According to PET-OMat-S (machine-learned potential), Mn6GaPdN2 (Fm-3m) has a bulk modulus of 101 GPa.